Simulation summary

Q: What does PBE0-D3(BJ) give for gaseous Ti(NMe2)3(OAc)?
A: The shortest Ti-N distance (centre to ligand) is 1.872 Å, the longest Ti-N distance (centre to ligand) is 1.899 Å, the shortest Ti-O distance (centre to ligand) is 2.117 Å, the longest Ti-O distance (centre to ligand) is 2.198 Å, the intrinsic atomic orbital charge on the central Ti is 1.36 e and the Bader charge on the central Ti is 2.15 e.